Q: What does r2SCAN+rVV10 give for a-Si24.3Ge9O66.7 (remark: a learned potential made the glass; the cells have voids; this method failed its lab check; its conductivities tend to be low)?
A: The Allen-Feldman thermal conductivity at 300 K is 0.775 W/(m K) and the thermal diffusivity at 300 K is 0.462 mm²/s.

Q: What does r2SCAN+rVV10 give for amorphous Hf46Al30Si24 oxide (remark: a learned potential made the glass; this method failed its lab check; its conductivities tend to be low)?
A: The Allen-Feldman thermal conductivity at 300 K is 0.764 W/(m K) and the thermal diffusivity at 300 K is 0.327 mm²/s.

Task: estimate the r2SCAN+rVV10 result for amorphous Ge31Se46S23 (remark: a learned potential made the glass; this method failed its lab check; its conductivities tend to be low).
Answer: Allen-Feldman thermal conductivity at 300 K 0.148 W/(m K) and thermal diffusivity at 300 K 0.120 mm²/s

Task: estimate the r2SCAN+rVV10 result for a-Ge3PSe2S4 (remark: a learned potential made the glass; this method failed its lab check; its conductivities tend to be low).
Answer: Allen-Feldman thermal conductivity at 300 K 0.198 W/(m K) and thermal diffusivity at 300 K 0.143 mm²/s

Q: What does r2SCAN+rVV10 give for a-SiC0.613 (mass density 2.430 g cm⁻³) (remark: a learned potential made the glass; this method failed its lab check; its conductivities tend to be low)?
A: The Allen-Feldman thermal conductivity at 300 K is 0.889 W/(m K) and the thermal diffusivity at 300 K is 0.486 mm²/s.

Task: estimate the r2SCAN+rVV10 result for a-Al21.5Si8.3Ta6.1O64.1 (remark: a learned potential made the glass; this method failed its lab check; its conductivities tend to be low).
Answer: Allen-Feldman thermal conductivity at 300 K 0.928 W/(m K) and thermal diffusivity at 300 K 0.421 mm²/s

Q: What does r2SCAN+rVV10 give for a-SbTeS (atomic ratio Sb:Te:S = 16:57:27) (remark: a learned potential made the glass; this method failed its lab check; its conductivities tend to be low)?
A: The Allen-Feldman thermal conductivity at 300 K is 0.140 W/(m K) and the thermal diffusivity at 300 K is 0.116 mm²/s.

Q: What does r2SCAN+rVV10 give for a-Zr28.2Ta3La2O66.8 (remark: a learned potential made the glass; this method failed its lab check; its conductivities tend to be low)?
A: The Allen-Feldman thermal conductivity at 300 K is 0.957 W/(m K) and the thermal diffusivity at 300 K is 0.387 mm²/s.

Task: estimate the r2SCAN+rVV10 result for a-Zn25.5Sn16.3O58.2 (remark: a learned potential made the glass; this method failed its lab check; its conductivities tend to be low).
Answer: Allen-Feldman thermal conductivity at 300 K 0.813 W/(m K) and thermal diffusivity at 300 K 0.307 mm²/s

Q: What does r2SCAN+rVV10 give for a-Si32.5Sr10.8O18.7N38 (remark: a learned potential made the glass; this method failed its lab check; its conductivities tend to be low)?
A: The Allen-Feldman thermal conductivity at 300 K is 0.806 W/(m K) and the thermal diffusivity at 300 K is 0.416 mm²/s.

Q: What does r2SCAN+rVV10 give for a-Zn32.6In14O53.5 (remark: a learned potential made the glass; this method failed its lab check; its conductivities tend to be low)?
A: The Allen-Feldman thermal conductivity at 300 K is 0.775 W/(m K) and the thermal diffusivity at 300 K is 0.292 mm²/s.

Q: What does r2SCAN+rVV10 give for amorphous Hf75Sr25 oxide (remark: a learned potential made the glass; this method failed its lab check; its conductivities tend to be low)?
A: The Allen-Feldman thermal conductivity at 300 K is 0.747 W/(m K) and the thermal diffusivity at 300 K is 0.315 mm²/s.